First-principles data

At the r2SCAN+rVV10 level, rock-salt LaSb shows an avg. Bader charge (La) of 1.60 e and an avg. Bader charge (Sb) of -1.60 e.
According to r2SCAN, YPd4P2 (Cmmm) has an avg. Bader charge (Y) of 1.85 e, an avg. Bader charge (Pd) of -0.28 e and an avg. Bader charge (P) of -0.36 e.
At the r2SCAN level, intermetallic Mg₆GaSn (Amm2) shows an avg. Bader charge (Ga) of -2.22 e and an avg. Bader charge (Sn) of -2.59 e.
According to r2SCAN, A-site-ordered perovskite CaCu₃Ti₄O₁₂ has an avg. Bader charge (Ca) of 1.60 e, an avg. Bader charge (Cu) of 1.21 e, an avg. Bader charge (Ti) of 2.35 e and an avg. Bader charge (O) of -1.22 e.
According to r2SCAN, TlTiHF₆ (P1) has an avg. Bader charge (Tl) of 0.95 e, an avg. Bader charge (Ti) of 2.52 e, an avg. Bader charge (H) of 0.74 e and an avg. Bader charge (F) of -0.70 e.
At the r2SCAN level, BaLaCdTaO6 (Cm) shows an avg. Bader charge (Ba) of 1.58 e, an avg. Bader charge (La) of 2.16 e, an avg. Bader charge (Cd) of 1.32 e, an avg. Bader charge (Ta) of 2.96 e and an avg. Bader charge (O) of -1.34 e.
At the r2SCAN+U level, LiCr₃O₈ (lithium chromium oxide) (C2/m) shows an avg. Bader charge (Li) of 0.92 e, an avg. Bader charge (Cr) of 2.13 e and an avg. Bader charge (O) of -0.92 e.
At the r2SCAN level, intermetallic Mg₃HfRh₄ (P4/mmm) shows an avg. Bader charge (Mg) of 1.59 e, an avg. Bader charge (Hf) of 1.63 e and an avg. Bader charge (Rh) of -1.60 e.